First-principles data

Task: estimate the GW (G₀W₀@HSE06) result for MgZrNi2Bi2 (I-42d).
Answer: calculated minimum direct energy gap 0.46 eV, quasiparticle renormalization factor Z at the VBM 0.76, Z_CBM 0.74, bandgap calculated with spin–orbit coupling (SOC) 0.47 eV and calculated minimum vertical band gap in the presence of SOC 0.47 eV

Q: What does HSE06 give for rhombohedral Ba3NiO4 (R-3)?
A: The calculated minimum direct energy gap is 3.61 eV.